Computed values

Compound  Space group  Case  Method  Remark  Result
Al$_7$P$_5$As$_2$  R3m, No. 160  neutral As-site vacancy (site 1 of 2), 56-atom cell  MS0  doubtful  net spin moment of the cell 1 μB
ordered Mg$_{0.5}$Cd$_{0.25}$Hg$_{0.25}$Se  I$\bar{4}$2m, No. 121  Bi-for-Se substitution, 1 in 16  r²SCAN  doubtful  net spin moment of the cell 0.333 μB; largest spin moment on one atom 0.109 μB
cubic double perovskite strontium aluminum tantalate  -  Mn-for-Al substitution, 1 in 4  r²SCAN  doubtful  net spin moment of the cell 4 μB; largest spin moment on one atom 3.688 μB
KScTl2I6  R3  neutral Tl vacancy (site 1 of 2), 30-atom cell  r2SCAN+D3(BJ)-ATM  -  net spin moment of the cell 0.991 μB; largest spin moment on one atom 0.177 μB
4H-tin disulfide  -  B-for-Sn substitution, 1 in 8  r2SCAN+rVV10  -  net spin moment of the cell 1 μB; largest spin moment on one atom 0.272 μB
monoclinic sodium hexafluorovanadate(III)  -  Hg-for-Na substitution (7-fold site), 8.33% Hg  GGA-PBEsol  -  net spin moment of the cell 7 μB; largest spin moment on one atom 1.421 μB
GaIn$_5$P$_6$  Cm, No. 8  neutral In-site vacancy (site 4 of 5), 36-atom cell  r²SCAN  doubtful: the moment doesn't fit the electron count, so bands are partly filled on this k-mesh  net spin moment of the cell 2.222 μB; largest spin moment on one atom 0.464 μB
Y2S3  Pnma  As substituting for S (5-fold site), 4.17% As  DFT-LDA  -  net spin moment of the cell 1 μB; largest spin moment on one atom 0.241 μB
B2 CuPd  -  Mo-for-Pd substitution, 1 in 16  GGA-PBEsol  doubtful  net spin moment of the cell 0.374 μB; largest spin moment on one atom 0.170 μB
ZnV2O4  I41/amd  Mg substituting for V, 1 in 8  HSE  -  net spin moment of the cell 1 μB; largest spin moment on one atom 1.596 μB
Sr$_2$RaS$_3$  P$\bar{3}$m1, No. 164  neutral S-site vacancy (next to 6 Sr), 24-atom cell  r2SCAN+D3(BJ)  -  net spin moment of the cell 0.000 μB; largest spin moment on one atom 0.000 μB
CaV2O5  Pmmn  N substituting for O (next to 1 V), 1 in 20  GGA-PBEsol  not the ground state  net spin moment of the cell 7 μB; largest spin moment on one atom 0.733 μB